First-principles data

| Formula | Space group | Theory | Remark | Formation energy from the elements [eV per atom] |
|---|---|---|---|---|
| ZrPbO$_4$ | I4$_1$/a | DFT (r2SCAN) | - | -2.31 |
| Mg$_3$CdTa$_2$Pd$_{18}$ | I4mm | MACE-MPA-0 (machine-learned potential) | - | -0.49 |
| W$_2$Mo$_4$AlGa | Pmmm | DFT (r2SCAN) | - | -0.16 |
| Ni$_8$CuAu | C2/m | BLYP | doubtful: it includes the strain energy of another functional's geometry | 0.10 |